First-principles data

Calculations on Ti8CN [Fm-3m] with HSE06 yield an incompressibility of 168 GPa.
With PBEsol, we obtain for Ti4Si3GeSe4 [I-42m] an incompressibility of 122 GPa.
Calculations on Ca2Rh3Mg intermetallic [R-3m] with PBEsol yield an incompressibility of 101 GPa.
With PBEsol, we obtain for Al6NP5 [Pmm2] an incompressibility of 94 GPa.